Computed values

w-aluminium nitride, Pd atom occupying an Al lattice site, charge state 0, 3 unpaired spins, isotropic average
functional: HSE06 (partly with r²SCAN force constants) + T-matrix and Boltzmann transport
remark: the same calculation in r2SCAN missed its lab check; leaves out scattering by the defect's spin or reorientation
κph (T = 300 K, n_def = 1 × 10¹⁷ cm⁻³): 338 W m⁻¹ K⁻¹
κL at room temperature with 1 × 10¹⁸ defects/cm³: 322 W m⁻¹ K⁻¹
κL at room temperature with 1 × 10¹⁹ defects/cm³: 262 W m⁻¹ K⁻¹
lattice thermal conductivity κL (300 K, 1e20 defects/cm³): 134 W m⁻¹ K⁻¹
κ_lat(300 K) at a defect concentration of 1×10²¹ cm⁻³: 39.6 W m⁻¹ K⁻¹

the gas-phase dissociative ionization e⁻ + EtCOOH → CH3CHC(O)OH + H⁺ + 2 e⁻, parent molecule: propionic acid
functional: r²SCAN-D4//ωB97X-D3(BJ)
thermochemical threshold at 0 K: 17.28 eV